compound; system; method; remark; result
the aqueous cleavage of the Si-N bond of Si(NH2)2-NH in the ring Si(NH2)2NH(SiH2NH) (a cluster model of silicon nitride) by water (helped by H3PO4); 3 further explicit waters, etchant at 1 mol/L, associative path; ωB97M-V/C-PCM//B3LYP-D4; this method missed its lab check; "free energy of the adduct INT4 relative to the isolated reactants at 25 °C -53.4 kJ/mol; relative free energy ΔG of the adduct IM5 at 25 °C (separated reactants taken as zero) -62.1 kJ/mol; G(Int6, adduct) − G(separated reactants) at 25 °C -71.1 kJ/mol; G(TS6, Si-N breaking) − G(separated reactants) at 25 °C -73.9 kJ/mol"
H₃PO₄-assisted hydrolysis of the Si–O bond in SiF₃-OHf(OH)₃ (hafnium silicate cluster model) in aqueous solution; explicit solvation by 3 further H2O, 1 mol dm⁻³ etchant, by an associative mechanism; ωB97M-V/SMD//B3LYP-D4; "this method missed its lab check; includes the metal's uptake of water; the metal may hold too few waters; forms with a further bridge, which can be much lower, were left out"; "free energy of the adduct INT4 relative to the isolated reactants at 25 °C -27.3 kJ/mol; free-energy difference at 25 °C (fifth transition state, with Si–O cleavage, minus separated reactants) -19.9 kJ/mol; product-complex free energy at 25 °C, referenced to the free reactants -55.0 kJ/mol"
aqueous Si-N acid hydrolysis of Si(NH₂)₂(OH)-NHSiH₃ (SiN cluster model) with H₃O⁺; explicit solvation by 4 further H2O, 1 mol dm⁻³ etchant, by an associative mechanism; r2SCAN-D4/SMD//B3LYP-D4; this method missed its lab check; "free energy of the adduct INT4 relative to the isolated reactants at 25 °C -38.4 kJ/mol; ΔG(TS5) vs. separated reactants (3 H transfers, 25 °C) -23.4 kJ/mol; relative free energy ΔG of the adduct IM5 at 25 °C (separated reactants taken as zero) -76.4 kJ/mol; G(TS6, Si-N breaking) − G(separated reactants) at 25 °C -51.1 kJ/mol; product-complex free energy at 25 °C, referenced to the free reactants -116.6 kJ/mol"